Crystal & System & Functional & Remark & Result \\
\hline
low-density non-crystalline InGaZnO$_4$ (mass density 5.53 g/cm³) & O atom (bonded to 2 Ga and 1 Zn at 1.79 to 1.98 Å), non-defective cell, melt-quench realization 8 & LAK on r2SCAN geometries & such values missed their lab check; a learned potential made the glass; the sign means little, as η is near 1 & C_Q (e²qQ/h) of ¹⁷O -3.84 MHz \\
amorphous indium gallium oxide with an atomic In:Ga ratio of 1:1 & 108 O atoms, non-defective cell, melt-quench realization 3 & r²SCAN & such values missed their lab check; a learned potential made the glass & mean absolute ¹⁷O quadrupolar coupling constant C_Q over all sites 4.19 MHz; mean absolute ¹⁷O C_Q of the 73 OM3 sites (M = metal) 5.01 MHz; mean absolute ¹⁷O C_Q of the 34 OM4 sites (M = metal) 2.49 MHz \\